[PBEsol] cubic Cu9Se8 (Fm-3m, No. 225): computed band gap = 0.00 eV
[BLYP+SOC] Fe2Rh5Pt (I4/mmm), +3% biaxial strain in the (001) plane: computed band gap = 0.00 eV
[r²SCAN] rhombohedral Tl2LaNaI6 (R3, No. 146): computed band gap = 3.34 eV
[HSE06] Mo3NbW2Ag2 (Pmm2), at 3 GPa (remark: doubtful: it relaxed to a cell whose proportions differ from the given one's by over 8%): computed band gap = 0.00 eV